First-principles data

r²SCAN+rVV10 gives La₂Ge₂Bi [#127] a nearest-neighbour spacing d(Ge–Ge) of 2.53 Å, a dNN(Ge–Bi) of 3.14 Å and a dNN(La–Ge) of 3.18 Å.
DFT-r2SCAN predicts that Sr2Ag3AuZn4 [P-4m2] has a dNN(Ag–Zn) of 2.58 Å, a dNN(Au–Zn) of 2.61 Å and a dNN(Sr–Ag) of 3.39 Å.
DFT-r2SCAN gives Pd₅Pu [#65] a nearest-neighbour spacing d(Pd–Pd) of 2.81 Å and a dNN(Pu–Pd) of 2.86 Å.
DFT-r2SCAN gives ZrTi4Ga2 [Cmmm] a nearest-neighbour spacing d(Ga–Ga) of 2.38 Å, a dNN(Ti–Ga) of 2.68 Å and a dNN(Zr–Ga) of 2.97 Å.
DFT-r2SCAN predicts that RhRu₂Zr₃ [#123] has a dNN(Zr–Ru) of 2.81 Å and a dNN(Zr–Rh) of 2.83 Å.
DFT-r2SCAN gives Al₃Cu₂FeTi₃ [#189] a dNN(Ti–Fe) of 2.39 Å and a dNN(Cu–Al) of 2.65 Å.
DFT-r2SCAN predicts that Sc₂Ge [#62] has a dNN(Sc–Ge) of 2.80 Å.
DFT-r2SCAN predicts that Ga₃Ti₄Zr₂C₃ [#15] has a dNN(Ti–C) of 2.10 Å, a dNN(Zr–C) of 2.30 Å and a nearest-neighbour spacing d(Ga–Ga) of 2.77 Å.
r²SCAN+U predicts that CoMnFe(PO4)3 [Pm] has a dNN(P–O) of 1.51 Å, a dNN(Co–O) of 1.84 Å, a dNN(Mn–O) of 1.86 Å and a dNN(Fe–O) of 1.90 Å.
DFT-r2SCAN predicts that Au₃NiY₂ [#25] has a dNN(Ni–Au) of 2.51 Å, a nearest-neighbour spacing d(Au–Au) of 2.73 Å, a dNN(Y–Ni) of 2.97 Å and a dNN(Y–Au) of 3.05 Å.
DFT-r2SCAN predicts that Ir₂Zr₇Te₂ [#44] has a dNN(Zr–Ir) of 2.67 Å and a dNN(Zr–Te) of 2.93 Å.
DFT-r2SCAN gives PbLi₂O₂ [#2] a dNN(Li–O) of 1.86 Å and a dNN(Pb–O) of 2.16 Å.
DFT-r2SCAN gives Ga₃Pt₁₂Rh [#123] a dNN(Pt–Ga) of 2.74 Å, a nearest-neighbour spacing d(Pt–Pt) of 2.75 Å and a dNN(Rh–Pt) of 2.77 Å.
r²SCAN+U predicts that MoTiSr₂O₆ [#47] has a dNN(Ti–O) of 1.93 Å, a dNN(Mo–O) of 1.95 Å and a dNN(Sr–O) of 2.74 Å.
DFT-r2SCAN predicts that Pd₇As₂Se₂ [#12] has a dNN(Pd–Se) of 2.39 Å and a dNN(Pd–As) of 2.43 Å.
DFT-r2SCAN gives Pb₂Pt₂K [#12] a dNN(Pt–Pb) of 2.75 Å and a dNN(K–Pt) of 3.31 Å.